Within r2SCAN, a dilute Si solute in Ti5MoN6 in C2/m (remark: it replaces Ti) is found to have an enthalpy of solution at saturation of 2.29 eV and a volume change of the host lattice of -3.2 Å³ per solute atom.
A dilute Mg solute on Ti's site in Ti3B4 in Immm was studied in r2SCAN, where its enthalpy of solution at saturation equals 2.43 eV and its volume change of the host lattice equals 1.8 Å³ per solute atom.
Within r2SCAN, P as a dilute alloying solute in Ta$_5$B$_6$ in #65 (remark: it replaces B) is found to have an enthalpy of solution at saturation of 2.05 eV and a volume change of the host lattice of 6.0 Å³ per solute atom.
A dilute Ru solute in rock-salt HfN in Fm-3m was studied in r2SCAN (remark: it replaces Hf), where its enthalpy of solution at saturation equals 4.08 eV and its volume change of the host lattice equals -2.4 Å³ per solute atom.